We ran r2SCAN with HSE06 band edges on F on the O site in SrMgB2O5 (P2_1/c) (reduced coordinates (0.13, 0.18, 0.88), position 4e) and found that its transition level above valence band (+1/-1) is 4.68 eV and its transition level below conduction band (+1/-1) is 1.95 eV.

We ran DFT-HSE06 on W on Hf's site in HfO2 (Pca21) and found that its transition level above valence band (+2/+1) is 3.00 eV, its transition level below conduction band (+2/+1) is 3.09 eV, its transition level above valence band (+1/0) is 3.43 eV, its transition level below conduction band (+1/0) is 2.65 eV, its transition level above valence band (0/-1) is 4.84 eV and its transition level below conduction band (0/-1) is 1.24 eV.